Simulation summary

According to r2SCAN+SOC, rhombohedral CdHg2Cu2Te5 in R3m has a density of states within about 0.2 eV of the Fermi level of 0.484 states/eV per atom. At the PBEsol level, monoclinic ZrMoTi2Si4 in Pm shows a density of states within about 0.2 eV of the Fermi level of 0.621 states/eV per atom, a shear modulus (Hill average) of 95.64 GPa, a Young's modulus (Hill average) of 241.5 GPa, a Poisson's ratio (Hill average) of 0.263, a longitudinal speed of sound in a polycrystal of 7.379 km/s and a transverse speed of sound in a polycrystal of 4.185 km/s. According to LDA, trigonal Ni2Zn2Ge in P-3m1 (remark: doubtful: the average over energy may be far from the value at the Fermi level itself, and can even change the other way) has a density of states within about 0.2 eV of the Fermi level of 0.439 states/eV per atom. According to MS-PBEl, trigonal Ta2W2MoN5 in P3m1 has a density of states within about 0.2 eV of the Fermi level of 0.415 states/eV per atom. According to r2SCAN+D3(BJ)-ATM, V2Al in Cmcm (at 6 GPa) has a density of states within about 0.2 eV of the Fermi level of 0.791 states/eV per atom. According to PBEsol+SOC, trigonal GeSiC in P3m1 has a density of states within about 0.2 eV of the Fermi level of 0.193 states/eV per atom. At the r2SCAN level, Ga3Al2N4Sb in Cm shows a density of states within about 0.2 eV of the Fermi level of 0.131 states/eV per atom. At the r2SCAN-L level, cubic NbRu2Ti in Fm-3m shows a density of states within about 0.2 eV of the Fermi level of 1.065 states/eV per atom and a mean Fermi velocity of 2.978 10⁵ m/s. According to PBEsol, cubic TiTaW2 in F-43m has a density of states within about 0.2 eV of the Fermi level of 1.097 states/eV per atom, a mean Fermi velocity of 5.356 10⁵ m/s, a shear modulus (Hill average) of 82.69 GPa, a Young's modulus (Hill average) of 222.2 GPa, an elastic constant C11 of 352.0 GPa and an elastic constant C12 of 179.4 GPa. According to HSE06, tetragonal Ti2PtPdCu2Al2 in P-4m2 has a density of states within about 0.2 eV of the Fermi level of 0.272 states/eV per atom. At the r2SCAN level, Hf3AuCu2 in P4/mmm shows a density of states within about 0.2 eV of the Fermi level of 1.077 states/eV per atom, a Drude plasma energy (mean over directions) of 3.428 eV, a Drude plasma energy (in the basal plane) of 3.744 eV, a Drude plasma energy (along c) of 2.687 eV, a resistivity times mean free path, ρλ (mean over directions) of 12.55 10⁻¹⁶ Ω m² and a resistivity times mean free path, ρλ (in the basal plane) of 10.28 10⁻¹⁶ Ω m². According to HISS+SOC, HfPt2Au in I4/mmm (+1% biaxial strain in the (001) plane) has a density of states within about 0.2 eV of the Fermi level of 0.231 states/eV per atom, a mean Fermi velocity of 8.362 10⁵ m/s, an energy relative to the unstrained cell of 3.057 meV/atom and a mean in-plane stress, positive in tension of 2.757 GPa.